compound	space group	case	functional	remark	result
V2Mg3O8	Cmce	p-type conduction	HSE06+SOC	-	Seebeck coefficient S at room temperature and doping concentration 1e+18 cm⁻³ 657 uV/K; Seebeck coefficient S at room temperature and doping concentration 1e+19 cm⁻³ 459 uV/K; Seebeck coefficient S at room temperature and doping concentration 1e+20 cm⁻³ 265 uV/K; Seebeck coefficient S at room temperature and doping concentration 1e+21 cm⁻³ 96 uV/K
Rh2CaB2	Fddd	n-type conduction	HSE06+SOC	-	Seebeck coefficient S at room temperature and doping concentration 1e+18 cm⁻³ 3 uV/K; Seebeck coefficient S at room temperature and doping concentration 1e+19 cm⁻³ 3 uV/K; Seebeck coefficient S at room temperature and doping concentration 1e+20 cm⁻³ 2 uV/K; Seebeck coefficient S at room temperature and doping concentration 1e+21 cm⁻³ 0 uV/K
berndtite (SnS2)	P-3m1	p-type conduction	HSE06+SOC	-	Seebeck coefficient S at room temperature and doping concentration 1e+18 cm⁻³ 718 uV/K; Seebeck coefficient S at room temperature and doping concentration 1e+19 cm⁻³ 520 uV/K; Seebeck coefficient S at room temperature and doping concentration 1e+20 cm⁻³ 323 uV/K; Seebeck coefficient S at room temperature and doping concentration 1e+21 cm⁻³ 144 uV/K
MgH4C4O6	C2/c	n-type conduction	r2SCAN+SOC	-	Seebeck coefficient S at room temperature and doping concentration 1e+18 cm⁻³ -721 uV/K; Seebeck coefficient S at room temperature and doping concentration 1e+19 cm⁻³ -522 uV/K; Seebeck coefficient S at room temperature and doping concentration 1e+20 cm⁻³ -324 uV/K; Seebeck coefficient S at room temperature and doping concentration 1e+21 cm⁻³ -126 uV/K
HgMgSi2As4	I-4	n-type conduction	r2SCAN+SOC	-	Seebeck coefficient S at room temperature and doping concentration 1e+18 cm⁻³ -227 uV/K; Seebeck coefficient S at room temperature and doping concentration 1e+19 cm⁻³ -110 uV/K; Seebeck coefficient S at room temperature and doping concentration 1e+20 cm⁻³ -54 uV/K
SnY2Te4	C2/m	p-type conduction	HSE06+SOC	-	Seebeck coefficient S at room temperature and doping concentration 1e+18 cm⁻³ 422 uV/K; Seebeck coefficient S at room temperature and doping concentration 1e+19 cm⁻³ 230 uV/K; Seebeck coefficient S at room temperature and doping concentration 1e+20 cm⁻³ 87 uV/K; Seebeck coefficient S at room temperature and doping concentration 1e+21 cm⁻³ 24 uV/K
InYO3	Pnma	n-type conduction	r2SCAN+SOC	-	Seebeck coefficient S at room temperature and doping concentration 1e+18 cm⁻³ -374 uV/K; Seebeck coefficient S at room temperature and doping concentration 1e+19 cm⁻³ -186 uV/K; Seebeck coefficient S at room temperature and doping concentration 1e+20 cm⁻³ -56 uV/K
gudmundite (FeSbS)	-	n-type conduction	r2SCAN+SOC	The undoped crystal's own electrons and holes change the coefficient by 10 μV/K or more up to 10¹⁸ per cm³ at 600 K and up to 10²⁰ at 900 K, and the second set's often at heavier doping and lower temperature too. Those values hang on the gap, and on giving electrons and holes the same relaxation time. r2SCAN usually makes a gap too narrow	Seebeck coefficient S at room temperature and doping concentration 1e+18 cm⁻³ -760 uV/K; Seebeck coefficient S at room temperature and doping concentration 1e+19 cm⁻³ -562 uV/K; Seebeck coefficient S at room temperature and doping concentration 1e+20 cm⁻³ -365 uV/K; Seebeck coefficient S at room temperature and doping concentration 1e+21 cm⁻³ -180 uV/K
B2S2O9	C2	n-type conduction	HSE06+SOC	-	Seebeck coefficient S at room temperature and doping concentration 1e+18 cm⁻³ -433 uV/K; Seebeck coefficient S at room temperature and doping concentration 1e+19 cm⁻³ -240 uV/K; Seebeck coefficient S at room temperature and doping concentration 1e+20 cm⁻³ -84 uV/K; Seebeck coefficient S at room temperature and doping concentration 1e+21 cm⁻³ -15 uV/K
ZnAgPO4	P21/c	n-type conduction	HSE06+SOC	-	Seebeck coefficient S at room temperature and doping concentration 1e+18 cm⁻³ -402 uV/K; Seebeck coefficient S at room temperature and doping concentration 1e+19 cm⁻³ -211 uV/K; Seebeck coefficient S at room temperature and doping concentration 1e+20 cm⁻³ -67 uV/K
ZrCs2Se3	Cmcm	n-type conduction	r2SCAN+SOC	-	Seebeck coefficient S at room temperature and doping concentration 1e+18 cm⁻³ -571 uV/K; Seebeck coefficient S at room temperature and doping concentration 1e+19 cm⁻³ -375 uV/K; Seebeck coefficient S at room temperature and doping concentration 1e+20 cm⁻³ -195 uV/K; Seebeck coefficient S at room temperature and doping concentration 1e+21 cm⁻³ -23 uV/K
InAgGeSe4	I-4	n-type conduction	HSE06+SOC	-	Seebeck coefficient S at room temperature and doping concentration 1e+18 cm⁻³ -289 uV/K; Seebeck coefficient S at room temperature and doping concentration 1e+19 cm⁻³ -119 uV/K; Seebeck coefficient S at room temperature and doping concentration 1e+20 cm⁻³ -32 uV/K